Relaxed structures from a DFT study of Si on C's site near the interface of SiO2 on the polar faces of 4H-SiC (model 3)

They can include metastable forms and reference structures, such as a clean host or a free molecule. Learned potentials proposed many of the starting structures, and made any amorphous part.

A periodic cell (C90H8O62Si120, charge +3, net moment 1 μB), relaxed in r2SCAN:
280
Lattice="11.0972 0 0 -0.4268 11.089 0 -0.2774 0.1456 26.3739" pbc="T T T"
C 8.031 0.787 0.65
C 4.134 4.504 0.589
C 3.282 7.498 0.578
C 0.03 0.047 0.722
C 5.037 1.532 0.67
C 1.981 2.151 0.696
C 10.136 3.004 0.705
C 7.142 3.766 0.657
C 1.169 5.209 0.719
C 6.316 6.712 0.738
C 5.513 9.649 0.657
C 9.304 5.964 0.773
C 0.335 8.171 0.76
C 8.506 8.982 0.79
C 2.425 10.441 0.786
Si 3.736 2.768 1.215
Si 9.752 1.263 1.259
Si 6.745 2.034 1.285
Si 0.709 3.505 1.329
Si 8.846 4.245 1.303
Si 5.859 4.987 1.285
Si 2.875 5.744 1.253
Si -0.107 6.451 1.348
Si 8.028 7.204 1.317
Si 5.02 7.947 1.286
Si 4.211 10.893 1.263
Si 2.018 8.648 1.358
Si 10.214 9.435 1.386
Si 7.172 10.188 1.351
Si 1.582 0.533 1.617
C 3.721 2.76 3.14
C 9.73 1.274 3.182
C 6.728 2.021 3.179
C 0.753 3.491 3.207
C 8.859 4.234 3.197
C 5.863 4.981 3.176
C 2.887 5.733 3.161
C -0.092 6.459 3.23
C 8.019 7.216 3.207
C 5.013 7.942 3.182
C 2.04 8.676 3.236
C 7.166 10.163 3.224
C 4.169 10.891 3.176
C 10.177 9.424 3.262
C 1.611 0.542 3.394
Si 6.302 0.3 3.83
Si 8.436 2.51 3.821
Si 5.44 3.258 3.799
Si 2.463 4.004 3.812
Si 10.562 4.738 3.844
Si 7.577 5.476 3.819
Si 4.588 6.217 3.815
Si 6.725 8.432 3.831
Si 3.748 9.172 3.842
Si 3.347 1.049 3.864
Si 0.303 1.792 3.896
Si 1.612 6.944 3.854
Si 9.722 7.695 3.861
Si 0.76 9.884 3.935
Si 8.874 10.652 3.858
C 6.3 0.293 5.726
C 8.437 2.51 5.721
C 5.441 3.255 5.7
C 2.463 3.999 5.716
C 10.576 4.738 5.737
C 7.581 5.475 5.716
C 4.588 6.216 5.713
C 1.613 6.953 5.747
C 6.724 8.426 5.726
C 3.74 9.173 5.739
C 3.328 1.043 5.752
C 0.321 1.785 5.771
C 9.72 7.694 5.753
C 0.759 9.901 5.805
C 8.87 10.646 5.751
Si 6.722 2.021 6.334
Si 8.866 4.241 6.342
Si 5.87 4.982 6.329
Si 1.613 0.551 6.395
Si 9.713 1.282 6.372
Si 3.742 2.769 6.35
Si 0.761 3.51 6.37
Si 2.891 5.719 6.36
Si -0.094 6.465 6.372
Si 8.009 7.198 6.354
Si 5.018 7.935 6.352
Si 2.043 8.67 6.395
Si 10.143 9.412 6.401
Si 7.156 10.146 6.356
Si 4.171 10.892 6.369
C 9.716 1.28 8.249
C 6.715 2.02 8.22
C 3.729 2.766 8.234
C 8.874 4.248 8.227
C 5.866 4.985 8.217
C 8.012 7.202 8.242
C 5.013 7.936 8.242
C 7.155 10.14 8.246
C 1.604 0.553 8.293
C 0.76 3.507 8.259
C 2.881 5.723 8.26
C -0.094 6.476 8.266
C 2.031 8.678 8.286
C 10.143 9.417 8.295
C 4.158 10.891 8.255
Si 8.004 0.783 8.846
Si 7.159 3.752 8.822
Si 10.987 0.055 8.923
Si 5 1.533 8.864
Si 2.04 2.28 8.913
Si 10.148 3.002 8.867
Si 4.163 4.475 8.859
Si 1.168 5.229 8.892
Si 9.297 5.978 8.874
Si 6.307 6.711 8.854
Si 3.313 7.449 8.896
Si 0.329 8.194 8.937
Si 8.44 8.914 8.911
Si 5.444 9.659 8.873
Si 2.456 10.4 8.915
C 7.991 0.779 10.714
C 7.164 3.758 10.69
C 6.311 6.717 10.739
C 10.974 0.063 10.836
C 4.982 1.535 10.756
C 2.038 2.286 10.834
C 10.147 2.994 10.751
C 4.158 4.469 10.753
C 1.149 5.23 10.794
C 9.308 5.988 10.768
C 3.306 7.458 10.808
C 8.445 8.908 10.83
C 5.439 9.659 10.762
C 2.446 10.404 10.821
C 0.33 8.211 10.868
Si 6.71 2.031 11.274
Si 8.881 4.249 11.313
Si 5.876 4.989 11.299
Si 2.873 5.708 11.344
Si 1.592 0.558 11.443
Si 9.651 1.295 11.407
Si 0.733 3.502 11.434
Si 8.009 7.165 11.434
Si 5.033 7.934 11.387
Si 7.149 10.156 11.373
Si 4.163 10.893 11.396
Si 3.745 2.773 11.482
Si -0.098 6.485 11.459
Si 2.039 8.692 11.496
Si 10.134 9.44 11.511
C 6.707 2.013 13.082
C 8.923 4.25 13.141
C 5.897 4.965 13.117
C 7.149 10.157 13.242
C 1.586 0.595 13.333
C 9.576 1.293 13.315
C 0.665 3.454 13.335
C 5.093 7.954 13.265
C 4.191 10.879 13.289
C -0.119 6.496 13.388
C 7.996 7.117 13.373
C 3.799 2.734 13.496
C 2.068 8.762 13.459
C 10.13 9.466 13.481
Si 2.869 5.66 13.65
Si 6.319 0.359 13.78
Si 0.161 1.749 13.867
Si 8.273 2.651 13.859
Si 5.651 3.3 13.927
Si 10.51 4.748 13.937
Si 7.571 5.251 13.914
Si 6.772 8.45 13.864
Si 3.342 0.973 13.97
Si 4.958 6.269 14.007
Si 9.64 7.713 14.047
Si 3.865 9.176 14.007
Si 8.755 10.693 14.01
Si 0.752 10.032 14.091
Si 2.269 3.623 14.27
Si 1.365 7.246 14.259
C 7.181 3.716 15.124
O 6.437 0.601 15.387
O -0.056 1.716 15.472
H 9.626 7.662 15.523
O 6.735 8.428 15.485
O 3.349 0.783 15.591
O 10.287 4.827 15.562
O 5.419 6.047 15.556
O 4.217 9.13 15.63
O 8.442 10.74 15.635
O 0.952 10.199 15.722
O 1.946 3.309 15.849
O 1.252 7.439 15.867
H 7.202 3.712 16.21
Si 7.536 0.1 16.476
Si 5.574 8.844 16.548
Si 0.806 2.408 16.646
Si 1.919 11.151 16.651
O 3.241 6.13 16.917
Si 4.83 6.176 17.066
Si 10.573 4.8 17.166
Si 1.806 6.749 17.249
O 6.282 10.068 17.323
O 1.507 1.212 17.442
O 7.916 1.292 17.466
O -0.213 3.257 17.558
O 0.84 5.53 17.565
O 5.286 7.641 17.585
O 2.729 10.43 17.825
O 5.341 4.951 17.94
O 9.422 5.556 18.002
O 1.869 7.672 18.558
Si 7.581 1.732 18.973
O 6.977 3.23 18.976
Si 5.66 4.116 19.287
Si 9.627 6.247 19.479
O 10.514 7.618 19.459
Si 2.593 10.477 19.45
O 6.533 0.717 19.695
O 4.426 3.152 19.68
O 8.972 1.704 19.8
Si 0.913 8.158 19.796
O 1.173 9.764 19.847
O 3.852 9.578 19.935
O 8.155 6.613 20
O 3.063 0.893 20.061
O 10.405 5.125 20.367
O 5.965 5.178 20.46
O 5.88 7.837 20.525
Si 3.827 2.13 20.797
Si 6.772 6.529 20.828
Si 4.791 8.904 21.064
Si 6.283 0.583 21.307
O 1.323 7.587 21.257
Si 9.036 1.717 21.408
O 5.013 1.495 21.7
O 2.9 2.987 21.8
O 5.607 10.134 21.754
O 9.39 3.197 21.915
Si 10.357 4.485 21.853
O 10.127 0.669 21.981
O 7.603 1.217 22.005
O 2.813 5.663 22.113
O 3.814 8.106 22.072
Si 2.479 7.238 22.329
O 7.144 6.427 22.404
O 0.694 4.122 22.472
Si 2.296 4.221 22.639
O 9.685 5.598 22.793
O 8.737 9.63 23.236
Si 8.294 6.015 23.446
Si 9.497 11.051 23.405
O 2.02 7.564 23.892
O -0.123 11.001 24.089
O 2.708 4.178 24.231
O 8.69 7.286 24.351
Si 8.061 8.742 24.407
O 9.056 0.821 24.463
O 7.802 4.918 24.503
O 6.454 8.615 24.516
O 7.169 2.434 24.649
O 5.296 4.128 24.595
O 3.953 9.123 24.688
O 5.965 11.109 24.65
O 4.113 6.409 24.763
Si 3.19 7.725 25.04
Si 3.935 4.822 25.087
Si 7.607 0.99 25.16
Si 6.779 3.882 25.169
Si 5.391 9.68 25.165
Si 0.78 0.381 25.535
O 1.407 1.948 25.706
O 8.536 9.46 25.777
O 1.778 10.626 25.784
H 4.769 1.661 25.945
H 9.886 3.18 25.98
H 0.837 5.348 25.994
H 6.055 6.858 26.016
H 0.049 8.32 26.035
H 9.059 6.126 26.058

A periodic cell (C90H8O62Si120, charge +4), relaxed in r2SCAN:
280
Lattice="11.0972 0 0 -0.4268 11.089 0 -0.2774 0.1456 26.3739" pbc="T T T"
C 8.042 0.793 0.648
C 4.139 4.511 0.584
C 3.299 7.504 0.591
C 0.043 0.05 0.716
C 5.048 1.54 0.671
C 1.996 2.148 0.69
C 10.154 3.01 0.701
C 7.151 3.77 0.654
C 1.186 5.214 0.719
C 6.328 6.718 0.735
C 5.523 9.655 0.66
C 9.319 5.972 0.754
C 0.353 8.176 0.757
C 8.522 8.978 0.773
C 2.438 10.447 0.777
Si 3.749 2.78 1.219
Si 9.762 1.27 1.258
Si 6.757 2.042 1.289
Si 0.72 3.518 1.335
Si 8.855 4.255 1.294
Si 5.867 4.993 1.282
Si 2.889 5.753 1.262
Si -0.095 6.459 1.345
Si 8.039 7.208 1.317
Si 5.033 7.956 1.291
Si 7.185 10.194 1.345
Si 4.221 10.904 1.268
Si 2.031 8.656 1.365
Si 10.227 9.441 1.383
Si 1.588 0.54 1.618
C 3.743 2.766 3.143
C 9.755 1.278 3.181
C 6.751 2.025 3.18
C 0.779 3.495 3.209
C 8.885 4.239 3.191
C 5.885 4.985 3.175
C 2.911 5.738 3.169
C -0.068 6.462 3.227
C 8.045 7.217 3.206
C 5.037 7.947 3.186
C 2.063 8.683 3.24
C 7.194 10.164 3.219
C 4.191 10.897 3.179
C 10.201 9.428 3.259
C 1.635 0.546 3.394
Si 6.326 0.304 3.831
Si 8.459 2.516 3.824
Si 5.464 3.263 3.804
Si 2.489 4.011 3.822
Si 10.584 4.746 3.849
Si 7.6 5.48 3.822
Si 4.613 6.223 3.821
Si 6.75 8.436 3.834
Si 3.772 9.178 3.847
Si 3.37 1.056 3.87
Si 0.325 1.8 3.904
Si 1.635 6.95 3.86
Si 9.747 7.699 3.865
Si 0.783 9.889 3.941
Si 8.898 10.657 3.861
C 6.331 0.295 5.724
C 8.47 2.515 5.722
C 5.472 3.257 5.703
C 2.496 4.005 5.726
C 10.611 4.743 5.741
C 7.615 5.476 5.718
C 4.622 6.219 5.719
C 6.759 8.429 5.727
C 3.771 9.179 5.742
C 3.358 1.05 5.756
C 0.354 1.795 5.78
C 1.646 6.959 5.753
C 9.757 7.697 5.756
C 0.792 9.909 5.809
C 8.904 10.651 5.751
Si 6.756 2.021 6.338
Si 8.902 4.243 6.349
Si 5.904 4.982 6.334
Si 1.647 0.558 6.406
Si 9.747 1.288 6.381
Si 3.776 2.773 6.361
Si 0.796 3.519 6.386
Si 2.926 5.725 6.365
Si -0.056 6.468 6.385
Si 8.047 7.201 6.356
Si 5.052 7.942 6.353
Si 2.076 8.678 6.401
Si 10.178 9.418 6.409
Si 7.192 10.152 6.356
Si 4.203 10.899 6.373
C 6.755 2.019 8.221
C 3.77 2.771 8.249
C 8.921 4.249 8.232
C 5.91 4.982 8.224
C 8.059 7.203 8.24
C 5.053 7.943 8.244
C 7.197 10.146 8.24
C 1.643 0.561 8.303
C 9.757 1.287 8.256
C 0.806 3.519 8.284
C 2.927 5.728 8.273
C -0.045 6.476 8.285
C 2.068 8.685 8.294
C 10.184 9.422 8.299
C 4.193 10.9 8.257
Si 7.211 3.745 8.82
Si 6.354 6.715 8.841
Si -0.07 0.06 8.933
Si 8.047 0.786 8.852
Si 5.042 1.538 8.876
Si 2.081 2.284 8.934
Si 10.194 3.006 8.885
Si 4.208 4.477 8.86
Si 1.221 5.239 8.915
Si 9.344 5.978 8.883
Si 3.349 7.461 8.885
Si 8.48 8.92 8.908
Si 5.486 9.676 8.861
Si 2.493 10.408 8.927
Si 0.367 8.2 8.951
C 8.039 0.778 10.721
C 7.232 3.741 10.684
C 6.36 6.716 10.719
C 5.484 9.682 10.741
C -0.081 0.068 10.842
C 5.028 1.54 10.769
C 10.211 3 10.771
C 4.218 4.467 10.785
C 9.373 5.983 10.773
C 3.347 7.472 10.82
C 8.486 8.91 10.819
C 2.483 10.406 10.832
C 2.087 2.29 10.852
C 1.234 5.246 10.882
C 0.368 8.214 10.877
Si 6.761 2.019 11.289
Si 8.944 4.248 11.324
Si 5.966 4.97 11.253
Si 2.978 5.73 11.261
Si 5.089 7.965 11.319
Si 9.698 1.295 11.42
Si 8.067 7.164 11.413
Si 7.194 10.155 11.371
Si 4.2 10.896 11.402
Si 1.63 0.564 11.462
Si 3.789 2.755 11.517
Si 0.796 3.499 11.479
Si -0.048 6.502 11.51
Si 2.059 8.706 11.527
Si 10.17 9.445 11.514
C 6.748 1.998 13.103
C 5.981 4.933 13.075
C 8.98 4.25 13.152
C 5.097 7.971 13.185
C 7.171 10.133 13.244
C 1.61 0.615 13.348
C 9.61 1.293 13.327
C 8.036 7.113 13.328
C 4.22 10.864 13.292
C 0.734 3.486 13.378
C -0.069 6.513 13.431
C 3.836 2.703 13.528
C 2.069 8.78 13.48
C 10.153 9.469 13.466
Si 4.939 6.244 13.608
Si 6.35 0.334 13.786
Si 6.801 8.401 13.813
Si 0.196 1.763 13.888
Si 8.319 2.652 13.863
Si 5.689 3.276 13.928
Si 7.63 5.258 13.893
Si 3.382 0.946 13.992
Si 10.562 4.764 13.962
Si 9.674 7.71 14.028
Si 3.861 9.168 13.974
Si 8.789 10.672 14.002
Si 0.77 10.046 14.074
Si 2.343 3.544 14.337
Si 2.911 5.668 14.366
Si 1.395 7.285 14.359
C 7.197 3.747 15.124
O 4.508 5.93 15.259
O 6.454 0.538 15.4
O 6.7 8.203 15.421
O -0.093 1.742 15.486
H 9.594 7.68 15.502
O 3.354 0.739 15.616
O 10.265 4.825 15.579
O 4.225 9.068 15.591
O 8.456 10.653 15.625
O 0.907 10.224 15.708
O 1.964 3.224 15.909
O 1.161 7.564 15.968
H 7.224 3.716 16.209
Si 5.574 8.714 16.471
Si 7.123 11.082 16.471
Si 0.768 2.392 16.686
Si 1.878 11.138 16.661
Si 4.567 6.046 16.996
Si 10.455 4.796 17.195
O 3.003 6.073 17.169
O 6.314 9.901 17.265
Si 1.606 6.843 17.365
O 5.262 7.428 17.405
O 1.45 1.178 17.468
O 7.924 1.165 17.481
O -0.237 3.273 17.584
O 5.229 4.763 17.65
O 0.623 5.645 17.661
O 2.644 10.392 17.849
O 9.261 5.514 18.016
O 1.754 7.743 18.671
O 6.9 3.173 18.842
Si 7.538 1.688 18.946
Si 5.578 4.063 19.1
Si 9.531 6.248 19.474
O 10.402 7.636 19.494
Si 2.494 10.487 19.473
O 4.353 3.132 19.578
O 6.494 0.684 19.685
O 8.91 1.733 19.799
Si 0.773 8.219 19.887
O 1.059 9.822 19.916
O 8.072 6.649 20.003
O 3.755 9.589 19.96
O 2.989 0.911 20.06
O 5.851 5.227 20.178
O 10.33 5.119 20.341
O 5.771 7.837 20.546
Si 3.773 2.156 20.75
Si 6.659 6.506 20.757
Si 4.696 8.921 21.087
Si 6.228 0.588 21.298
Si 8.983 1.722 21.406
O 1.177 7.656 21.354
O 4.974 1.541 21.65
O 2.876 3.052 21.75
Si 10.301 4.486 21.83
O 5.523 10.151 21.767
O 9.334 3.199 21.92
O 10.093 0.689 21.971
O 7.555 1.205 22.001
O 2.721 5.716 22.108
O 3.711 8.148 22.105
O 7.003 6.258 22.331
Si 2.377 7.28 22.368
O 0.641 4.131 22.457
Si 2.244 4.253 22.615
O 9.611 5.605 22.747
O 8.735 9.646 23.226
Si 8.199 5.985 23.376
Si 9.492 11.066 23.394
O 1.973 7.574 23.953
O -0.122 11.024 24.076
O 2.685 4.199 24.206
O 8.591 7.276 24.25
Si 8.038 8.749 24.375
O 9.054 0.816 24.471
O 7.77 4.927 24.501
O 6.431 8.65 24.501
O 7.173 2.441 24.645
O 5.272 4.108 24.598
O 3.933 9.137 24.705
O 5.944 11.134 24.662
O 4.105 6.416 24.758
Si 3.917 4.827 25.067
Si 3.184 7.73 25.051
Si 7.603 0.999 25.155
Si 6.763 3.882 25.162
Si 5.372 9.7 25.163
Si 0.79 0.386 25.522
O 1.426 1.953 25.71
O 8.557 9.413 25.762
O 1.792 10.639 25.781
H 4.78 1.669 25.946
H 9.909 3.184 25.976
H 0.86 5.352 25.994
H 9.067 6.14 26.037
H 6.068 6.868 26.013
H 0.073 8.328 26.032

A periodic cell (C90H8O62Si120, charge +4), relaxed in r2SCAN:
280
Lattice="11.0972 0 0 -0.4268 11.089 0 -0.2774 0.1456 26.3739" pbc="T T T"
C 8.031 0.787 0.645
C 4.135 4.507 0.584
C 3.284 7.502 0.575
C 0.031 0.044 0.716
C 5.037 1.535 0.663
C 1.986 2.139 0.681
C 10.139 3.003 0.699
C 7.143 3.766 0.651
C 1.172 5.208 0.712
C 6.315 6.712 0.732
C 5.515 9.65 0.653
C 9.305 5.963 0.766
C 0.336 8.17 0.753
C 8.508 8.98 0.777
C 2.43 10.444 0.772
Si 3.738 2.776 1.213
Si 9.746 1.263 1.258
Si 6.745 2.038 1.283
Si 0.702 3.514 1.331
Si 8.842 4.248 1.3
Si 5.857 4.989 1.282
Si 2.876 5.749 1.252
Si -0.11 6.453 1.346
Si 8.024 7.205 1.314
Si 5.018 7.951 1.284
Si 7.169 10.192 1.348
Si 4.212 10.899 1.263
Si 2.014 8.648 1.359
Si 10.211 9.435 1.385
Si 1.572 0.534 1.618
C 3.722 2.76 3.135
C 9.732 1.272 3.178
C 6.729 2.02 3.175
C 0.757 3.489 3.202
C 8.862 4.233 3.192
C 5.864 4.981 3.172
C 2.889 5.734 3.158
C -0.089 6.458 3.225
C 8.021 7.215 3.202
C 5.015 7.943 3.179
C 2.042 8.678 3.232
C 7.17 10.161 3.219
C 4.171 10.891 3.174
C 10.178 9.424 3.257
C 1.614 0.54 3.39
Si 6.302 0.3 3.831
Si 8.434 2.51 3.823
Si 5.441 3.259 3.8
Si 2.466 4.007 3.814
Si 10.56 4.74 3.846
Si 7.577 5.477 3.82
Si 4.589 6.219 3.815
Si 6.725 8.432 3.832
Si 3.749 9.173 3.842
Si 3.349 1.05 3.865
Si 0.301 1.793 3.898
Si 1.613 6.945 3.855
Si 9.721 7.695 3.862
Si 0.76 9.883 3.938
Si 8.873 10.651 3.86
C 6.301 0.292 5.724
C 3.328 1.043 5.75
C 8.438 2.51 5.719
C 5.442 3.255 5.698
C 2.464 4 5.714
C 10.577 4.737 5.734
C 7.583 5.474 5.713
C 4.59 6.216 5.711
C 1.614 6.954 5.744
C 9.721 7.694 5.75
C 6.726 8.426 5.724
C 3.741 9.173 5.737
C 8.871 10.645 5.749
C 0.322 1.785 5.769
C 0.76 9.901 5.804
Si 6.723 2.02 6.335
Si 8.867 4.24 6.344
Si 5.871 4.982 6.33
Si 1.615 0.551 6.397
Si 9.714 1.282 6.374
Si 3.743 2.768 6.351
Si 0.763 3.51 6.371
Si 2.893 5.72 6.36
Si -0.092 6.466 6.373
Si 8.011 7.198 6.356
Si 5.02 7.936 6.353
Si 2.045 8.671 6.396
Si 10.145 9.412 6.404
Si 7.158 10.146 6.358
Si 4.173 10.892 6.37
C 9.716 1.279 8.249
C 6.716 2.02 8.219
C 3.731 2.765 8.232
C 8.875 4.248 8.227
C 5.868 4.986 8.216
C 8.014 7.202 8.242
C 5.016 7.936 8.242
C 7.157 10.14 8.246
C 1.605 0.552 8.293
C 0.762 3.506 8.258
C 2.883 5.723 8.258
C -0.093 6.475 8.265
C 2.033 8.677 8.285
C 10.144 9.416 8.295
C 4.16 10.891 8.255
Si 8.005 0.783 8.846
Si 7.16 3.752 8.822
Si 10.988 0.054 8.924
Si 5 1.534 8.864
Si 2.041 2.28 8.913
Si 10.148 3.002 8.867
Si 4.165 4.474 8.855
Si 1.169 5.228 8.887
Si 9.299 5.978 8.873
Si 6.309 6.711 8.854
Si 3.316 7.45 8.893
Si 0.331 8.194 8.936
Si 8.441 8.914 8.912
Si 5.445 9.66 8.874
Si 2.458 10.4 8.914
C 7.99 0.78 10.715
C 7.164 3.759 10.691
C 4.161 4.468 10.748
C 6.314 6.717 10.74
C 10.975 0.063 10.838
C 4.982 1.536 10.756
C 2.038 2.285 10.834
C 10.147 2.994 10.752
C 1.15 5.227 10.79
C 9.311 5.987 10.769
C 3.31 7.458 10.805
C 8.447 8.908 10.831
C 5.439 9.66 10.763
C 2.447 10.403 10.822
C 0.332 8.209 10.868
Si 6.71 2.032 11.274
Si 8.881 4.248 11.312
Si 5.876 4.991 11.297
Si 2.875 5.706 11.327
Si 1.593 0.555 11.442
Si 9.651 1.294 11.407
Si 0.733 3.499 11.431
Si 8.013 7.165 11.434
Si 5.036 7.935 11.385
Si 7.15 10.157 11.374
Si 4.164 10.894 11.397
Si 3.745 2.775 11.479
Si -0.093 6.483 11.454
Si 2.042 8.689 11.492
Si 10.136 9.439 11.51
C 6.704 2.017 13.084
C 8.917 4.25 13.14
C 5.887 4.969 13.119
C 7.149 10.159 13.244
C 1.587 0.592 13.333
C 9.574 1.292 13.316
C 0.661 3.449 13.335
C 5.099 7.959 13.265
C 4.191 10.888 13.291
C -0.104 6.486 13.39
C 8.003 7.115 13.376
C 3.798 2.747 13.499
C 2.079 8.751 13.459
C 10.132 9.463 13.483
Si 2.874 5.648 13.627
Si 6.32 0.363 13.785
Si 0.156 1.745 13.871
Si 8.268 2.652 13.863
Si 5.649 3.304 13.934
Si 10.502 4.743 13.944
Si 7.569 5.254 13.92
Si 6.778 8.455 13.87
Si 3.338 0.978 13.978
Si 4.959 6.284 14.014
Si 3.872 9.185 14.014
Si 8.753 10.695 14.016
Si 9.643 7.716 14.058
Si 0.748 10.034 14.1
Si 2.252 3.622 14.281
Si 1.357 7.258 14.273
C 7.176 3.718 15.128
O 6.441 0.605 15.39
O -0.057 1.711 15.475
H 9.637 7.659 15.532
O 6.737 8.42 15.489
O 3.345 0.787 15.596
O 10.277 4.825 15.564
O 5.404 6.044 15.56
O 4.223 9.133 15.633
O 8.443 10.739 15.637
O 0.956 10.195 15.725
O 1.936 3.311 15.857
O 1.268 7.435 15.874
H 7.195 3.717 16.214
Si 7.538 0.103 16.482
Si 5.578 8.843 16.555
Si 0.797 2.405 16.656
Si 1.919 11.152 16.661
O 3.239 6.118 16.935
Si 4.83 6.172 17.079
Si 10.561 4.798 17.172
Si 1.807 6.739 17.266
O 6.287 10.067 17.325
O 1.503 1.211 17.448
O 7.917 1.298 17.468
O -0.227 3.254 17.559
O 0.831 5.526 17.562
O 5.285 7.641 17.589
O 2.729 10.429 17.829
O 5.353 4.949 17.943
O 9.412 5.559 18.003
O 1.864 7.667 18.568
Si 7.582 1.733 18.977
O 6.978 3.23 18.986
Si 5.66 4.113 19.294
Si 9.619 6.248 19.482
O 10.505 7.619 19.461
Si 2.589 10.477 19.457
O 6.537 0.712 19.697
O 4.423 3.151 19.678
O 8.975 1.705 19.801
Si 0.903 8.161 19.801
O 1.166 9.765 19.847
O 3.846 9.575 19.939
O 8.147 6.609 20.005
O 3.062 0.892 20.067
O 10.402 5.123 20.364
O 5.956 5.176 20.469
O 5.873 7.835 20.53
Si 3.828 2.129 20.798
Si 6.765 6.528 20.832
Si 4.785 8.904 21.068
Si 6.284 0.58 21.308
O 1.312 7.591 21.263
Si 9.036 1.719 21.408
O 5.018 1.498 21.7
O 2.902 2.986 21.805
Si 10.355 4.484 21.849
O 5.602 10.133 21.76
O 9.384 3.199 21.92
O 10.132 0.675 21.98
O 7.607 1.209 22.008
O 2.808 5.665 22.114
O 3.808 8.108 22.08
Si 2.472 7.239 22.327
O 7.139 6.43 22.409
O 0.69 4.119 22.472
Si 2.291 4.22 22.634
O 9.687 5.602 22.79
O 8.734 9.63 23.231
Si 8.296 6.016 23.441
Si 9.497 11.048 23.395
O 2.015 7.562 23.895
O -0.121 10.989 24.083
O 2.704 4.18 24.231
O 8.691 7.285 24.354
Si 8.06 8.739 24.397
O 9.065 0.814 24.468
O 7.809 4.92 24.504
O 6.453 8.616 24.517
O 7.176 2.435 24.646
O 5.296 4.126 24.592
O 5.966 11.112 24.648
O 3.949 9.13 24.689
O 4.119 6.412 24.764
Si 3.191 7.726 25.029
Si 7.61 0.991 25.149
Si 3.936 4.824 25.074
Si 6.782 3.884 25.158
Si 5.39 9.682 25.155
Si 0.777 0.372 25.524
O 1.418 1.94 25.706
O 8.538 9.455 25.773
O 1.788 10.637 25.781
H 4.77 1.663 25.938
H 9.89 3.179 25.974
H 0.841 5.346 25.987
H 6.054 6.86 26.011
H 0.05 8.32 26.028
H 9.057 6.129 26.051
